Simulation summary

According to PBE+D3(BJ), a 2D sheet of CdF2 (two monolayers in the same orientation, fluorine above cadmium) has an E_vac − E_VBM of 8.63 eV.

According to PBEsol, Pb2Si2CGe3 (space group Pmm2, no. 25) has a cell volume per atom of 22.7 Å^3/atom.

According to PBE+D3(BJ), a sheet of CoO2 (two layers, parallel, O over O) has an electronic density of states near the Fermi level (within about 0.2 eV) of 0.745 states/eV per atom, a degree of spin polarisation around EF of -77.37 %, a largest atomic spin magnetic moment of 0.744 μ_B and a binding energy per unit area between the two layers of 0.237 J m-2.

According to LDA, HfZrCN (space group P3m1, no. 156) (1:1 superlattice) has a calculated VBM–CBM gap of 0.00 eV.

According to PET-OMAD-S (machine-learned potential), LiLaCdSbAs (space group Pmmm, no. 47) (1:1 superlattice) has a cell volume per atom of 23.3 Å^3/atom.

At the PBE level, NbSbTe8 (space group P4/m) (2 + 2 superlattice) shows a calculated VBM–CBM gap of 0.00 eV.

According to PET-OMAD-S (machine-learned potential), ordered Rb0.5K0.5Cl (space group P4/mmm, no. 123) (2:2 superlattice) has a bulk modulus K of 20 GPa. When Rb0.5K0.5Cl (alloy, rock salt, Fm-3m) is measured, the bulk modulus is 16.9 GPa (300 K, adiabatic, from single-crystal constants, resonance).

According to LDA, Ga3AlN2SbP (space group Pm, no. 6) (2:2 superlattice) has an electronic density of states near the Fermi level (within about 0.4 eV) of 0.174 states/eV per atom.

At the LDA level, Al3PAs2 (space group Imm2, no. 44) (remark: doubtful) shows an electron effective mass m* of 0.34 m₀.

At the optB88-vdW level, Al2VSbO8 (space group P3m1, no. 156) (1:1 superlattice) shows an E_f of -2.23 eV atom⁻¹.

At the LDA level, a 2D sheet of SbNbC2 (bilayer, one layer rotated by 180°, Sb directly above Sb) (remark: doubtful) shows an EA of 5.65 eV.

At the r2SCAN level, a sheet of FeI2 (two layers, parallel, I over Fe) shows a magnetization M of 1.33 Bohr magnetons per atom.